At the LC-ωPBE-D3(BJ)/SMD//B3LYP-D4 level, the wet-etch reaction in which aqueous HF<sub>2</sub>⁻ breaks the Si-Si bond of silicon modeled as a Si(SiH<sub>3</sub>)(OH)<sub>2</sub>-SiH<sub>3</sub> cluster (explicit solvation by 6 further H2O, 1 mol dm⁻³ etchant, by an associative mechanism) (remark: this method missed its lab check) shows an overall free-energy barrier ΔG‡ (25 °C, largest climb from the reactants or any earlier minimum) of 73.2 kJ/mol and a log10 of the Eyring rate constant per bond (s⁻¹) at 25 °C and 1 M etchant of 0.0.
At the GGA-PBEsol level, Er-doped m-Hf<sub>0.5</sub>Zr<sub>0.5</sub>O<sub>2</sub> (P21/c), 6.25 cat% Er, with 1.56% compensating O vacancies (+2% biaxial strain relative to the polar phase's (111) plane, lowest-energy orientation for this phase, one Hf<sub>15</sub>Zr<sub>15</sub>Er<sub>2</sub>O<sub>63</sub> SQS cell) (remark: not checked against measurements) shows a total energy difference with respect to the Pca2_1 ferroelectric film of -8.9 meV per formula unit.